DFT results

Task: estimate the HSE06, of the electrons alone, at long wavelengths result for Sr2SnO4 (Cmce).
Answer: birefringence magnitude 0.018 and refractive index 1.868

Q: What does strained cells' levels (r²SCAN, without spin-orbit coupling) give for NaBiTe$_{2}$ (R$\bar{3}$m)?
A: The CBM deformation potential E$_{def}$ is 4.1 eV.

Q: What does DFT-HSE06 give for Ba4Bi2O (I4mm)?
A: The theoretical minimum vertical gap between the valence and conduction bands is 1.10 eV, the volumetric mass density is 6.19 g/cm3 and the formation energy ΔE$_{cp}$ relative to the most competing phases is -66 meV atom⁻¹.

Task: estimate the DFT-r2SCAN result for Li$_{3}$Ba$_{4}$H$_{10}$ (I4/mmm) (remark: only rough, in a semimetal).
Answer: middle principal plasma frequency normalised by the highest 1

Q: What does DFT-r2SCAN give for Y2CuGaGe2 (Pmm2)?
A: The compression modulus is 92 GPa.

Q: What does DFT-r2SCAN give for Nd$_{2}$Hg$_{5}$ (Ibam)?
A: The middle principal plasma frequency normalised by the highest is 0.98, the solar absorptance of a flat surface is 38 %, the luminous transmittance in daylight (10 nm film) is 24 %, the plasmonic quality factor −ε$_{1}$/ε$_{2}$ at 633 nm is 0.33, the reflectance R at λ = 633 nm is 61 % and the ΔR between polarizations at 633 nm is 7 points.

Task: estimate the DFT-r2SCAN result for MnMo2S4 (C2/m).
Answer: G 54 GPa and Young's modulus 134 GPa

Task: estimate the DFT-r2SCAN result for TcSb$_{2}$ (Pnnm).
Answer: G 68 GPa and Young's modulus 170 GPa